Calculated properties

Within PET-MAD-S 1.6 (machine-learned potential), dhcp Al [P6_3/mmc] (remark: without LO-TO splitting) is found to have an ω_max(Γ) of 339 cm-1. D03 Mn3Ga (at a pressure of 1.5 GPa) was studied in LDA, where its mean atomic volume equals 11.0 Å³ per atom. SnTiSSe3 [Pm] was studied in TM, where its mean density of states in a window of roughly ±0.2 eV centred on EF equals 0.253 states/eV per atom. Within OFR2, Fe2Pt2Pd5 [C2/m] (spins alternating (010) planes) is found to have a magnetization M of 0.00 μB per atom. Experiment gives AgAlS2 (chalcopyrite, I-42d) a band gap of 3.13 eV. AgAlS2 (silver aluminum sulfide) [Ama2] was studied in r²SCANh, where its calculated electronic band gap equals 1.29 eV. MgCdSi2As4 [I-4] was studied in r2SCAN, where its harmonic mean of the directional hole effective masses equals 0.248 m0, its shear modulus (VRH average) equals 33.73 GPa, its Hill Young's modulus EH equals 86.77 GPa, its C11 equals 105.4 GPa and its C12 equals 48.75 GPa. L21 MnPd2In (+3% (001) biaxial strain, out-of-plane dimension fixed) was studied in PBEsol, where its average nearest-neighbor distance ⟨dNN⟩ equals 2.786 angstrom, its smallest first-neighbour distance of indium equals 2.786 angstrom and its maximum first-shell bond length around indium equals 2.786 angstrom. C14H12O8S4 [P-1] ((001) biaxial strain, ε = -1%) was studied in r²SCAN+D3(BJ) (remark: doubtful), where its electron effective mass m* equals 3.28 m0. ordered MgSe0.25S0.25Te0.5 [Ama2] was studied in HSE06, where its E_form equals -1.22 eV/atom. ordered Zr0.5Ti0.5S0.5Se1.5 [Pm] (uniaxial [001] strain of +0.5%) was studied in r²SCAN+rVV10, where its E(ε) − E(0) equals 0.166 meV atom⁻¹ and its σ_uniaxial (tensile > 0) equals 0.580 GPa. Within r2SCAN, intermetallic TaMnPd6 [P4/mmm] (at a pressure of 5 GPa) is found to have a magnetization M of 0.58 μB per atom. WMnAs (tungsten manganese arsenide) [P4/nmm] was studied in revTPSS (remark: not the ground state), where its mean density of states in a window of roughly ±0.2 eV centred on EF equals 0.732 states/eV per atom, its spin polarization around the Fermi energy equals -37.69 % and its highest spin magnetic moment among all atomic sites equals 3.318 μ_B. CsAuC2 (cesium gold carbide) [P4_2/mmc] was studied in PET-OMat-S+D3(BJ) (machine-learned potential), where its C44 equals 0.44 GPa and its VRH Poisson's ratio equals 0.305. Within HSE06, intermetallic IrCo2AgAl4 [R-3m] is found to have a calculated electronic band gap of 0.00 eV. Within PBEsol, LiLuS2 (lithium lutetium sulfide) [R-3m] ((0001) biaxial strain, ε = -1.5%) is found to have a calculated smallest direct gap of 2.899 eV. Pd4In3Sn3 [Pm] was studied in PET-OMat-S (machine-learned potential), where its mean atomic volume equals 21.2 Å³ per atom.